At the r²SCAN+rVV10 level, the Li-Hg-Bi compound Li2HgBi [F-43m, no. 216] shows a volume of 22 Å³ per atom.
At the r2SCAN level, the Ti-Cd compound TiCd [P4/nmm, no. 129] shows a computed band gap of 0.0 eV.